Task: estimate the HSE06 result for C substituting for N (site 3 of 3) in Ga4N3P [Pm] (1 in 12).
Answer: calculated widest DOS gap near the Fermi level E_F 0.341 eV and calculated gap between the highest occupied and lowest unoccupied levels 0.000 eV